Simulation summary

| Crystal | Symmetry | System | Method | Result |
|---|---|---|---|---|
| CdI2-type HfS2 | - | (0001) biaxial strain, ε = +0.8% | PBE+D3(BJ) | E_strain 1.337 meV atom⁻¹; avg. in-plane stress (+ = tension) 1.326 GPa |
| GeSi3 | P2/m | (001) biaxial strain, ε = +1.6% | DFT-r2SCAN | E_strain 6.819 meV atom⁻¹; avg. in-plane stress (+ = tension) 3.291 GPa |
| TiSiO4 | I-4 | (110)-plane biaxial strain: +1%, cell clamped out of plane | DFT-PBE | E_strain 2.592 meV atom⁻¹; avg. in-plane stress (+ = tension) 2.227 GPa |
| orthorhombic CaTiO3 | Pnma | (001) biaxial strain, ε = +2% | DFT-r2SCAN | E_strain 9.131 meV atom⁻¹; avg. in-plane stress (+ = tension) 6.628 GPa |
| tetragonal zircon BiVO4 | I41/amd | (001) biaxial strain, ε = -1.2% | MACE-MPA-0 (machine-learned potential) | E_strain 2.363 meV atom⁻¹; avg. in-plane stress (+ = tension) -2.205 GPa |
| SnGe | R-3m | +2.25% uniaxial strain along [11-20] | GFN1-xTB (tight binding) | E_strain 2.571 meV atom⁻¹; σ_uniaxial (tensile > 0) 1.296 GPa |
| TaMoCo4Ni2 | Amm2 | (010) biaxial strain, ε = -0.8% | EAM (force field) | E_strain 0.843 meV atom⁻¹; avg. in-plane stress (+ = tension) -1.352 GPa |
| tetragonal Sr2MgWO6 | - | (001) biaxial strain, ε = +2% | DFT (LDA) | E_strain 7.933 meV atom⁻¹; avg. in-plane stress (+ = tension) 5.130 GPa |
| TiO2 | P3121 | +1% uniaxial strain along [11-20], other dimensions held | DFT-r2SCAN | E_strain 0.624 meV atom⁻¹; σ_uniaxial (tensile > 0) 1.018 GPa |
| Sn3GeTe4 | R3m | (10-10) biaxial strain, ε = +1.2% | PET-OMat-S (machine-learned potential) | E_strain 1.171 meV atom⁻¹; avg. in-plane stress (+ = tension) 0.476 GPa |
| In4PAs3 | Cmm2 | (100)-plane biaxial strain: +3.6%, cell clamped out of plane | GFN1-xTB (tight binding) | E_strain 25.82 meV atom⁻¹; avg. in-plane stress (+ = tension) 3.842 GPa |
| Pt4GeSi3 | Pmc21 | +1% strain applied along the [010] axis | DFT-r2SCAN | E_strain 0.786 meV atom⁻¹; σ_uniaxial (tensile > 0) 1.858 GPa |